Simulation summary

oxygen vacancy (V_O) close to the interface between amorphous La2O3 and amorphous SiO2, depth 1.8 Å from interface 1 into amorphous La2O3, site bonded to 4 La, EF at VBM(a-La2O3), relative to gas-phase O2 molecules / DFT (r2SCAN) (remark: one site in one model; a lower electronic state wasn't relaxed; not checked against measurements) / defect formation energy E_f for q = 0: 6.62 eV
gaseous LaCl2(NiPr2), name: dichloro(diisopropylamido)lanthanum / G0W0@ωB97X-D3(BJ)//ωB97X-D3(BJ) (remark: not checked against measurements) / binding energy of occupied level 25 counted down from the HOMO, degenerate levels counted once: 28.0 eV
clean Ru(0001) surface, band of the antisymmetric deformation of CH3 bonded to three Ru (2 modes per cell) at the reacting site after the step NMe2* → NMe* + CH3* (earlier: NMe2 is adsorbed alone), simulation cell of 1.0 nm² / DFT (PBEsol) (remark: not checked against measurements; the product may have lower forms) / IR intensity per cell with the field normal to the surface: 0.0 km/mol
MoC (space group P-6m2), Sn migration by the vacancy mechanism, on C's site, paired with a vacancy of C / DFT (r2SCAN) (remark: not checked against measurements; an upper bound; activation energies built on it missed their lab check) / barrier to migration parallel to the (001) plane: 3.01 eV / upper bound on the 3D migration barrier: 4.71 eV / highest saddle-point energy for solute jumps, relative to the most stable solute–vacancy pair: 2.75 eV